Calculated properties

Q: What does PBEsol at r2SCAN's lattice give for P on Si's site in beta-Si3N4 (P63/m) (charge -1, Cs symmetry) (remark: further local modes may be missing)?
A: The ⟨d(P–N)⟩ over 3 N neighbors of the defect P is 1.760 Å.